| Crystal | Symmetry | System | Method | Calculated band gap [eV] |
|---|---|---|---|---|
| ZnPtScMg | F-43m | - | r2SCAN+rVV10 | 0.00 |
| In2PbBr2I2 | C2/m | +2.4% biaxial strain in the (100) plane, other dimensions held | M05 | 3.08 |